crystal & space group & case & functional & remark & result \\
\hline
GdPtSi & #109 & - & HSE06 hybrid DFT & - & calculated VBM–CBM gap 0.00 eV \\
CaNiPd3Ga6 & #187 & - & PET-OMat-S (machine-learned potential) & - & elastic constant C44 37.36 GPa; highest Gamma-point phonon wavenumber of the calculated cell 198.7 1/cm; mixing energy relative to CaPd4Ga6 and CaNi4Ga6 in the P-6m2 structure -12.55 meV per atom; VRH Poisson's ratio 0.387; longitudinal sound speed in the polycrystalline material 4.154 km s⁻¹; v_t (polycrystal) 1.786 km s⁻¹ \\
(110) Hf2Nb2Zn surface & #139 & 4.7 Å thick film & DFT-LDA & doubtful: it includes the strain energy of another functional's geometry & γ_surf 2.09 J/m² \\
(110) NbCoGe surface & #216 & 14.0 Å thick film & HSE06 hybrid DFT & - & calculated VBM–CBM gap 0.35 eV \\
(110) LaZrTe3 surface & #12 & 7.8 Å thick film & DFT-LDA & - & work function 4.75 eV \\
AlVO4 & F-43m & P substituting for O, 1 in 16 & DFT-LDA & - & cell spin magnetic moment 1 μ_B; maximum atom-resolved spin moment 0.865 μ_B \\
(010) ScNiP surface & #62 & 7.4 Å thick film & HSE06 hybrid DFT & - & calculated minimum direct band gap 0.334 eV \\
PtNi4 & #87 & neutral platinum monovacancy (V_Pt), in the nickel-rich limit, using a cell of 30 atoms & r2SCAN meta-GGA & - & defect formation enthalpy ΔH_f 1.69 eV \\